Calculated properties

antiperovskite ZnFe$_3$C by OFR2 => formation energy 0.04 eV/atom
TaZr$_2$Si$_2$ (space group Cmmm, No. 65) by DFT (r2SCAN) => formation energy -0.81 eV/atom
cooperite (PtS) by r2SCANh => formation energy -0.62 eV/atom; vs lab value: formation enthalpy -81.6 kJ/mol (cooperite)
Hf$_{16}$CsC$_{12}$Sb$_8$ (space group P$\bar{3}$m1, No. 164) by r2SCAN+rVV10 => formation energy -0.93 eV/atom
TiAg$_2$BaS$_4$ (space group I222, No. 23) by r2SCAN+rVV10 => formation energy -1.26 eV/atom
AlInO$_3$ (space group R3c, No. 161) by DFT (r2SCAN) => formation energy -2.52 eV/atom
Al$_3$Na$_4$Ge$_3$O$_{14}$H (space group Cc, No. 9), nonmagnetic calculation by DFT (r2SCAN) => formation energy -2.19 eV/atom
Zr$_2$O$_3$ (space group P4$_2$/nmc, No. 137) by DFT (r2SCAN) => formation energy -3.38 eV/atom
Sr2CoSi2O7 (space group P-421m) by hybrid DFT (HSE06) => formation energy -2.88 eV/atom
Na$_2$Ge$_2$O$_3$ (space group I2$_1$3, No. 199) by PBE0 => formation energy -1.45 eV/atom
Nb$_3$NaN$_4$ (space group P$\bar{3}$m1, No. 164) by DFT (r2SCAN) => formation energy -1.06 eV/atom
PdCaAs (space group I4$_1$md, No. 109) by r2SCAN+rVV10 => formation energy -1.05 eV/atom